a-GaZnO (Ga:Zn = 5:1), O atom (bonded to 2 Ga and 1 Zn; 3.51 Å from the defect) at an O vacancy (charge +2; the missing O was bonded to 2 Ga and 1 Zn; nearest metals Ga at 1.8 Å, Zn at 2.4 Å, Ga at 2.5 Å, Ga at 3.2 Å and Ga at 3.5 Å); LAK on r2SCAN geometries (remark: such values missed their lab check; a learned potential made the glass); ¹⁷O C_Q: -5.49 MHz
amorphous indium gallium zinc oxide with an atomic ratio of In:Ga:Zn = 1:4:1, O atom (bonded to 2 Ga and 1 Zn; 3.57 Å from the defect) at interstitial H (charge -1; as a hydroxyl; nearest metals In at 2.4 Å, Ga at 2.5 Å, Ga at 2.7 Å, In at 2.8 Å and In at 2.8 Å); LAK on r2SCAN geometries (remark: such values missed their lab check; a learned potential made the glass; metals trap two of the electrons, and in HSE06 such forms are almost never as stable as charge +1; includes a lasting rearrangement of the glass); ¹⁷O C_Q: 4.54 MHz
amorphous indium gallium zinc oxide with an atomic ratio of In:Ga:Zn = 3:1:1, O atom (bonded to 3 In at 2.06 to 2.17 Å), quenched sample no. 7, free of defects; r2SCAN with semicore states (remark: such values missed their lab check; a learned potential made the glass); ¹⁷O C_Q: 3.03 MHz
a-InGaO (In:Ga = 1:5), O atom (bonded to 1 In and 2 Ga; 2.85 Å from the defect) (the higher in coupling of 2 such) at an O vacancy holding two H (charge +2; as one H on metal and a hydroxyl; the missing O was bonded to 3 Ga; nearest metals Ga at 1.9 Å, Ga at 1.9 Å, Ga at 3.1 Å, Ga at 3.8 Å and Ga at 3.9 Å); HSE06 on r2SCAN geometries (remark: such values missed their lab check; a learned potential made the glass); ¹⁷O C_Q: 7.17 MHz